Computed values

At the DFT (PBEsol) level, Sc₂Y₃(001) surface [C2/c, No. 15] (4.1 Å slab) shows a γ_surf of 1.31 J/m^2.
According to HSE12, CdSb₂Sr₂(110) surface [Cmc2₁, No. 36] (9.1 Å slab) (remark: doubtful: it includes the strain energy of another functional's geometry) has a γ_surf of 0.74 J/m^2.
According to r²SCAN+rVV10, AlCCrTi(112̄0) surface [P6̄m2, No. 187] (7.3 Å slab) (remark: doubtful) has a γ_surf of 2.49 J/m^2.
According to SOGGA, CsS₂Sc(112̄0) surface [P6₃/mmc, No. 194] (5.7 Å slab) (remark: doubtful: it includes the strain energy of another functional's geometry) has a γ_surf of 0.56 J/m^2.